Computed values

According to rev-vdW-DF2, the step cyclo[CH(SiI3)CHCHCHCH]* → (C5H5)* + SiI3* on Ni/Si-terminated NiSi(010) (axes b < a < c) has a Si-C separation at the saddle point for the dissociating bond of 2.63 Å, a TS imaginary mode frequency with a frozen slab (absolute value) of 66 1/cm, a net QTAIM charge on the adsorbate in the transition state of -1.40 e and a ΔE_ZPE‡ for the forward reaction of -0.05 eV.